First-principles data

When Cd₆FeO₈ (I4/mmm) is calculated with DFT-r2SCAN, the shear modulus is 47 GPa and the modulus of elasticity is 127 GPa. We ran DFT-r2SCAN on Sr₃Cu₃Zn (Imm2) and found that its shear modulus is 17 GPa and its modulus of elasticity is 43 GPa. When scheelite-type LaAsO₄ is calculated with DFT-r2SCAN, the shear modulus is 52 GPa and the modulus of elasticity is 138 GPa. When LuNi2 Laves phase (Fd-3m) is calculated with DFT-r2SCAN, the shear modulus is 59 GPa and the modulus of elasticity is 156 GPa. When Cs2ZnBr4 (Pnma) is calculated with r²SCAN+rVV10, the shear modulus is 7 GPa and the modulus of elasticity is 18 GPa. We ran DFT-r2SCAN on Mn2Ni5Ge (Pbam) and found that its shear modulus is 79 GPa and its modulus of elasticity is 206 GPa. When 1T-NbSe₂ (P3̄m1) is calculated with r²SCAN+rVV10, the shear modulus is 30 GPa and the modulus of elasticity is 73 GPa. We ran DFT-r2SCAN on rhombohedral Mn₅Al₈ and found that its shear modulus is 62 GPa and its modulus of elasticity is 150 GPa. When KNa₃Al₄Se₆ (C2/m) is calculated with r²SCAN+rVV10, the shear modulus is 22 GPa and the modulus of elasticity is 53 GPa. We ran DFT-r2SCAN on Fe₅Ni₇ (P4/mmm) and found that its shear modulus is 95 GPa and its modulus of elasticity is 245 GPa. When LaNbN₂ (Pnma) is calculated with DFT-r2SCAN, the shear modulus is 109 GPa and the modulus of elasticity is 277 GPa. We ran r²SCAN+U on Zn₂V₃O₈ (P31c) and found that its shear modulus is 58 GPa and its modulus of elasticity is 155 GPa. When FePt₅Ga₂ (Cmmm) is calculated with DFT-r2SCAN, the shear modulus is 79 GPa and the modulus of elasticity is 211 GPa. We ran DFT-r2SCAN on Ca₂Zn₁₅Ga₂ (R3̄m) and found that its shear modulus is 53 GPa and its modulus of elasticity is 131 GPa. When Sm3InN (Pm-3m) is calculated with DFT-r2SCAN, the shear modulus is 62 GPa and the modulus of elasticity is 150 GPa. We ran DFT-PBEsol on HoMgNi (P6̄2m) and found that its shear modulus is 21 GPa and its modulus of elasticity is 57 GPa.